Calculations on the Pt2TiScCa(100) surface (I-4m2) (d_slab = 10.9 Å) with LDA yield a work function of 3.67 eV.
With HSE06, we obtain for a (110) surface slab of CuNiY (about 9 Å thick, orientation given in the ordered crystal's axes, with zinc in place of the outermost copper) a work function of 3.24 eV.
Calculations on the Al2CuPd6(001) surface (Fmmm) (d_slab = 18.2 Å) with LDA yield a work function of 5.13 eV.
With r²SCAN, we obtain for the GaIrFeHf(110) surface (F-43m) (d_slab = 8.7 Å) a work function of 4.34 eV.
Calculations on the Cu7Ag(100) surface (I4/mmm) (d_slab = 7.3 Å) with HSE06 yield a work function of 4.24 eV.
Calculations on a (101) film of CrAl4 (about 12 Å thick ({215} on the underlying tetragonal axes), with Ga for the outermost Al) with rMS-RPBEl (remark: doubtful) yield a work function of 4.18 eV.
With HSE06, we obtain for the (001) surface of YCoAl2 (Cmcm) (3.5 Å film) (remark: doubtful) a work function of 3.48 eV.
Calculations on Sb substituting for Se (site 2 of 2) in a sheet of VTeSe4 (1 in 24) with PBEsol yield a work function of 4.98 eV.
Calculations on the Ga4V2Sc(101) surface (I4/mmm) (d_slab = 16.0 Å) with LDA yield a work function of 4.86 eV.
With HSE06, we obtain for the (100) surface of Ca3Ag2 (P4/mbm) (4.0 Å film) a work function of 2.75 eV.
With LDA, we obtain for the Sn4Cu2Pd(10-11) surface (R-3m) (d_slab = 11.0 Å) a work function of 4.34 eV.
With HSE12s, we obtain for the MoNbSi(001) surface (Pnma) (d_slab = 8.0 Å) a work function of 4.55 eV.
With HSE06, we obtain for a (10-10) surface slab of Bi2InPd6 (≈13-Å-thick layer, indices in the ordered crystal's lattice basis) a work function of 4.34 eV.
Calculations on the Cu5Pd7(100) surface (C2/m) (d_slab = 3.6 Å) with vdW-DF-cx yield a work function of 4.70 eV.
With r²SCAN, we obtain for a (11-20) surface slab of PdRh (thickness of about 10 Å, with substitution of the outermost Pd by Au) a work function of 4.98 eV.
Calculations on the (010) surface of WInO4 (Cmmm) (3.5 Å film) with r²SCAN yield a work function of 4.16 eV.